{"formula": "Ca1 K2 O4 Sn1", "sg": "No. 10", "xc": "HSE06", "theoretical largest gap near EF [eV]": 3.701, "theoretical highest occupied to lowest unoccupied eigenvalue gap [eV]": 3.701}
{"formula": "Cl6 Li1 Ti1 Tl2", "case": "(10-10) film, with a thickness of about 12 Å, orientation given in the ordered crystal's own axes", "xc": "r2SCAN", "total magnetic moment per atom [μB/atom]": 0.10}
{"formula": "KV2Br6", "sg": "P-31m", "xc": "r2SCAN", "theoretical energy gap [eV]": 0.00}
{"formula": "S1 Se1 Zr1", "sg": "No. 62", "case": "(010) facet, t_film = 7.7 Å", "xc": "r2SCAN", "ionization potential [eV]": 5.77}
{"formula": "MgPtSn", "sg": "F-43m", "case": "neutral Pt vacancy, 24-atom cell", "xc": "r2SCAN", "mean outward displacement of first-shell atoms from the defect site [angstrom]": 0.007, "greatest distance moved by any host atom [angstrom]": 0.054}
{"formula": "S6 Ti1 Zr2", "case": "neutral Zr vacancy defect in a sheet, 27-atom supercell", "xc": "PBEsol", "remark": "doubtful", "electron affinity [eV]": 5.47}
{"formula": "Co2 Gd1 Si2", "sg": "No. 139", "case": "neutral antisite Co on the Si sublattice, 40-atom supercell, elemental reference states", "xc": "PBEsol", "energy of formation [eV]": 2.42}
{"formula": "calcium hafnate", "sg": "No. 148", "xc": "LDA", "theoretical minimum direct band gap [eV]": 4.999}
{"formula": "Bi1 Ni1 O4", "sg": "No. 109", "case": "(110) facet, t_film = 9.5 Å", "xc": "HSE06", "total magnetic moment per atom [μB/atom]": 0.17}
{"formula": "C1 Hf1 Si1 Zr1", "sg": "No. 123", "case": "(110) facet, t_film = 10.0 Å", "xc": "HSE06", "mean density of states in a window of roughly ±0.2 eV centred on EF [states/eV per atom]": 0.114}
{"formula": "F1 H5 K3 Sc1", "sg": "No. 1", "xc": "r2SCAN", "remark": "doubtful: the cell and its end members may not have kept one structure", "K3ScF6–K3ScH6 mixing energy (C2/m endmembers as reference) [meV atom⁻¹]": -2.843}
{"formula": "Ba2 Ir1 O6", "sg": "No. 225", "xc": "PBEsol", "νH": 0.332, "aggregate compressional wave velocity VP [km/s]": 3.714, "transverse elastic wave velocity in the polycrystal [km/s]": 1.864, "Debye temperature from elastic wave velocities [K]": 254.3}
{"formula": "Au1 Pd4 Sn1", "sg": "No. 12", "xc": "r2SCAN+D3(BJ)-ATM", "mean density of states in a window of roughly ±0.2 eV centred on EF [states/eV per atom]": 0.376}
{"formula": "Cu1 Ga2 Pt1 Y1", "sg": "No. 129", "case": "Pd-for-Pt substitution, 1/6 substitution", "xc": "r2SCAN", "cell length a [angstrom]": 4.152, "cell length c [angstrom]": 10.28, "average distance from the dopant site to its 5 nearest neighbors [angstrom]": 2.552, "relative change in mean atomic volume [%]": -0.271}
{"formula": "F6 Ga1 Ru1", "sg": "No. 148", "case": "neutral Cu at an interstitial site, 32-atom supercell, elemental reference states", "xc": "SevenNet-l3i5 (machine-learned potential)", "energy of formation [eV]": 1.57}
{"formula": "ScIn3Al4N8", "sg": "C2", "case": "neutral Sc-on-In antisite (site 2 of 2), 32-atom cell, from the pure elements", "xc": "r2SCAN+D3(BJ)-ATM", "remark": "doubtful: it includes the strain energy of another functional's geometry", "energy of formation [eV]": -3.36}